formula & space group & system & functional & result \\
\hline
trigonal SnPt$_3$SSe$_7$ & #156 & - & PBE & density of electronic states g(E) within roughly 0.4 eV on either side of the Fermi level 0.203 states/eV per atom \\
monoclinic KNaH$_2$Te$_2$ & #6 & +2.4% [010] uniaxial strain & PBE & average volume per atom 29.4 Å³/atom \\